Sr4Mg2Sb3As [Cm]
functional: mBEEF
ΔEf: -1.06 eV/atom

Pd₃Ti₂Mg [P4/mmm, #123]
functional: DFT (r2SCAN)
ΔEf: -0.58 eV/atom

Ba3HfSn2O9 [P-3m1]
functional: vdW-DF-cx
ΔEf: -2.84 eV/atom

Tl₂Sr₃As₄ [C2/m, #12]
functional: hybrid DFT (HSE06)
remark: doubtful: it includes the strain energy of another functional's geometry
ΔEf: -0.72 eV/atom

Cu₂NiSc₃ [P4/mmm, #123]
functional: AM05
remark: doubtful: it includes the strain energy of another functional's geometry
ΔEf: -0.31 eV/atom

RhSr₂ [Fm-3m, #225]
functional: hybrid DFT (HSE06)
remark: doubtful: it includes the strain energy of another functional's geometry
ΔEf: -0.15 eV/atom

In₃V₂HfTi₆ [Cmmm, #65]
functional: DFT-LDA
remark: doubtful: it includes the strain energy of another functional's geometry
ΔEf: -0.12 eV/atom

MgGe₃S₂Se₂ [R-3m, #166]
functional: MACE-MPA-0 (machine-learned potential)
ΔEf: -0.47 eV/atom

Rh2ZnSi [P4/mmm]
functional: hybrid DFT (HSE06)
ΔEf: -0.89 eV/atom

PtZnH₆ [R-3, #148]
functional: mBEEF
ΔEf: 0.12 eV/atom

PdCo₃Nb₂ [C2, #5]
functional: DFT (PBEsol)
ΔEf: -0.07 eV/atom

ZnCd₅O₆ [P-4m2, #115]
functional: mBEEF
ΔEf: -1.19 eV/atom